At the DFT-PBE level, CsLaTiO4 in P4/nmm shows an atomic volume of 17.2 Å3/atom.

At the r2SCAN+D4 level, Ag₂CuSO₄ in I4/mmm shows a heat of formation of -0.86 eV/atom.

According to DFT (r2SCAN), KTi₄C₂O₃ in P6₃/mmc has an atomic volume of 10.9 Å3/atom.

According to r2SCAN+D3, C2NS2Cl3 in P-1 has a mass per unit volume of 2.17 g/cm³.

According to hybrid DFT (HSE06), CsMo₃Se₃ in P6₃/m has a net spin moment of 0.00 μB/atom.

At the r2SCAN+rVV10 level, KAgCl₂ in R-3m shows an atomic volume of 24.8 Å3/atom.

According to DFT (r2SCAN), GaO in P2₁/m has an atomic volume of 12.1 Å3/atom.

At the DFT (r2SCAN) level, AlO(OH) in Pmn21 shows a polar well depth of 14.9 meV per atom and a polarisation switching energy barrier E_b of 14.9 meV per atom.